First-principles data

r²SCAN run on iridium cadmium gallium boride (Ir5Cd2GaB2) [P4/mbm] finished: calculated band gap = 0.00 eV
r²SCAN run on CrMn11NP23 [P1] (remark: the magnetic order is undecided) finished: largest atomic moment = 2.70 μB, magnetisation = 0.01 T, size of the spin polarisation at Fermi level = 13 %, lead of parallel spins over the best other order = -105 meV per magnetic atom
HSE06 run on B5Ba2LiO10 [P21/m] finished: calculated least direct gap = 6.95 eV, calculated band gap with spin-orbit coupling = 6.67 eV
r2SCAN+rVV10 run on BaSr3In2O6Cl2 [Cmm2] finished: formation energy = -2.65 eV per atom
r2SCAN+rVV10 run on lithium bismuth sulfide (Li7BiS2) [P41212] finished: density = 3.13 g/cm³, energy above competing phases = 37 meV/atom, cohesive energy = 3.12 eV/atom
r²SCAN run on LiNiBi intermetallic [P-62m] finished: bulk modulus = 69 GPa
a photovoltaic cell's simulation (drift-diffusion, with HSE06's gap and AMSET on r2SCAN's bands) run on Sn3O2F2 [Cmc21], light: sun, lifetime: 1, gap: HSE06, bands: semilocal finished: open-circuit voltage in sunlight = 0.65 V
r2SCAN+rVV10 run on lanthanum copper antimonide (La3Cu3Sb4) [R-3m] finished: volume = 25.7 Å³ per atom
r2SCAN+U+rVV10 run on CuNiO10Se3Te [P1] finished: magnetic moment = 0.00 μB per atom
PET-MAD, on structures that it relaxed and DFT didn't run on copper platinum oxide (CuPt2O3) [P2/m], (11-2) slab (remark: on (11−2), with the saddle 0.77 eV below the gas) finished: barrier to splitting gaseous H2O by a learned potential, which relaxed the structures = 0.00 eV
r2SCAN+U+rVV10 run on Cu9O8(O2) [P-1] finished: formation energy = -0.70 eV per atom
r2SCAN, with faces that PET-OMat relaxed and DFT didn't run on U3Ir3Sb4 [I-43d], face: (1 0 0) finished: formation energy of a 5 nm particle, from slabs that a learned potential alone relaxed = -0.496 eV per atom
r²SCAN run on ScIrO4 [P21/c] finished: formation energy = -2.06 eV per atom
r2SCAN+rVV10 run on In4TeSe3 [R-3m] finished: bulk modulus = 26 GPa
r²SCAN run on lanthanum copper aluminum oxide (La3CuAl2O9) [P-3c1] finished: magnetic moment = 0.00 μB per atom
r²SCAN run on scandium cobalt silicide (Sc2CoSi2) [C2/m] finished: density = 4.25 g/cm³, energy above competing phases = 3 meV/atom, cohesive energy = 5.23 eV/atom, states at Fermi level = 0.55 per eV per atom
a fit to the RPA's screening (on r2SCAN's bands) run on Sc2SeTe2 [Imm2] finished: inverse range of the screening = 1.21 Å⁻¹
r2SCAN+rVV10 run on strontium nitride (Sr5N3) [C2/m] finished: shear modulus = 23 GPa, Young's modulus = 56 GPa
HSE06 run on BiNaNiO6W [R3] finished: calculated band gap = 3.46 eV
r²SCAN run on Cu2Ni8Te9 [P4] finished: largest atomic moment = 0.49 μB, magnetisation = 0.00 T, size of the spin polarisation at Fermi level = 0.00 %, lead of parallel spins over the best other order = -6 meV per magnetic atom
the study of doping limits (r2SCAN, against HSE06's band edges) run on CuLiN4P2 [Pc] finished: p-type doping limit above the valence-band top = -1.56 eV, n-type doping limit below the conduction-band bottom = 3.82 eV
r²SCAN run on silver magnesium indium sulfide (AgMg2InS4) [Cm] finished: shear modulus = 17 GPa, Young's modulus = 47 GPa
the study of adsorption in HSE06 (starting from r2SCAN+rVV10's structures) run on actinium iodide (AcI3) [P63/mmc], (21-30) slab finished: adsorption energy of CO by HSE06 = -0.25 eV
derived from HSE06, and from the study of a defect (r2SCAN+rVV10, against HSE06's band edges) run on BiAs3O6 [R-3m], Ge on As's site finished: distance of the dopant's acceptor level from the nearer band edge = 2.00 eV